HSE06 gives an Y dopant on a Hf site complexed with a Ta dopant on a Hf site (Y_Hf–Ta_Hf) in ordered Hf0.5Zr0.5O2 (#7) (polar orthorhombic phase, Hf and Zr in alternate (001) planes, charge +1, spin 1/2, about C1 symmetry, nucleus: Ta with 7 O at 1.93 to 2.20 Å, part of the defect, 4.32 Å from the atom with the most spin) (remark: transition-metal guests' couplings missed their lab check; a lower, rearranged state exists; the PAW potential made test molecules' isotropic parts too large; the isotropic part lacks core polarization; in a test radical the isotropic part was over 25% off the all-electron value) an A_iso(¹⁸¹Ta) of 0.40 MHz.